Simulation summary

* monoclinic HfO2, nearest-neighbor Y_Hf–S_O pair, net charge +3, at the O lattice position having 3 Hf atoms 2.04 to 2.14 Å away: r2SCAN QTAIM charge of a single O atom 4.3 Å away from the defect centre -1.33 e, QTAIM charge of a single Hf atom 4.5 Å away from the defect centre 2.66 e, QTAIM charge of a single O atom 4.6 Å away from the defect centre -1.32 e
* α-cristobalite SiO2(101) slab with Si-H coverage of 4.9/nm², O atom (in C2H5O2; bonded to C, and to Si of the surface) of reacted acetic acid (turned into C2H5O2 (with H from the slab, on Si)), adsorption density 0.61 nm⁻²: r2SCAN on r2SCAN+rVV10 geometries (remark: other products may be lower) Bader effective charge of oxygen in the ground state -1.40 e, q_Bader(O) with the core hole (hole charge included) -0.79 e, increase in the adsorbate's Bader electron population with the core hole (an overestimate of the charge transfer) 0.16